Simulation summary

According to r2SCAN shifted to the HSE06 gap, AuSO4 (space group C2/c) has a calculated offset of the absorption onset above the band gap of 0.07 eV, a threshold energy for direct absorption of 10 per micrometer of 2.48 eV, an α at 589 nm (direct transitions only) of 0.00 per μm and an ideal PCE at 0.5 μm absorber thickness (direct transitions only) of 6.0 %.
According to r2SCAN+rVV10, RbAc2CuS4 (space group Cmcm) has a calculated smallest same-k valence-to-conduction gap with SOC of 1.45 eV.
According to r2SCAN, YIrGe2 (space group Immm) has a nearest-neighbour Ir–Ge distance of 2.45 Å, a Ge–Ge nearest-neighbor distance of 2.47 Å, a nearest-neighbour Y–Ge distance of 2.94 Å and a nearest-neighbour Y–Ir distance of 3.17 Å.
According to r2SCAN, CaEuCu2As2 (space group P-3m1) has a volume per atom of 20.4 A^3/atom.